Computed values

Al11Ni12Si (P-3m1)
functional: r2SCAN
density: 6.11 g/cm³
energy relative to the most stable decomposition products: 1 meV per atom
E_coh per atom: 4.83 eV atom⁻¹
total DOS at the Fermi energy: 0.37 per eV per atom

Sn5Co4 (C2/m)
functional: r2SCAN
remark: the magnetic order is undecided
magnetic moment: 0.8 μB per atom